## orthorhombic BaCu3InS4 (#40)
r²SCAN+SOC results
remark: The undoped crystal's own electrons and holes change the coefficient by 10 μV/K or more up to 10¹⁸ per cm³ at 900 K, and the second set's often at heavier doping and lower temperature too. Those values hang on the gap, and on giving electrons and holes the same relaxation time. r2SCAN usually makes a gap too narrow. HSE06 gives these bands a gap of 2.03 eV
undoped conductivity over relaxation time (a, 600 K): 0.00012 ×10¹⁸ per Ω m s
undoped conductivity over relaxation time (a, 900 K): 0.0088 ×10¹⁸ per Ω m s
undoped conductivity over relaxation time (b, 600 K): 6.1e-05 ×10¹⁸ per Ω m s
undoped conductivity over relaxation time (b, 900 K): 0.0044 ×10¹⁸ per Ω m s
undoped conductivity over relaxation time (c, 600 K): 9.8e-05 ×10¹⁸ per Ω m s
undoped conductivity over relaxation time (c, 900 K): 0.0072 ×10¹⁸ per Ω m s

## orthorhombic ScAlGe (#63)
r²SCAN results
resistivity at 300 K (a): 16 μΩ cm
resistivity at 300 K (b): 30 μΩ cm
resistivity at 300 K (c): 20 μΩ cm